First-principles data

With r2SCAN+rVV10, we obtain for the reaction Ru(CO)3(tmm·H)* + H2 → RuH(CO)3* + tmm·H2 on amorphous SiO2 with 4.1 OH per nm², carrying the product of O-H* + Ru(tmm)(CO)3 → O-Ru(CO)3(tmm·H)* (1.45 nm² cell) (remark: not checked against measurements; one patch of a glass that a learned potential made; the slab has a lower form) an activation energy E_a referenced to the adsorbed state of 1.18 eV, a transition-state level, with the zero of energy at the separated reactants of 1.09 eV, a final-state energy with products adsorbed, relative to reactants at infinite separation of 0.34 eV, an overall energy change of reaction from isolated reactants to isolated products of 0.86 eV, a reaction energy including product desorption, relative to the separated reactants, with the surface annealed of 0.31 eV and a by-product desorption energy of 0.53 eV.